- rhombohedral ScInN₂ (space group R3̄m, rhombohedral): DFT (PBEsol) calculated band gap 0.98 eV
- tetragonal AgCuSn (space group I4/mmm, tetragonal): PBE+D3(BJ) calculated band gap 0.00 eV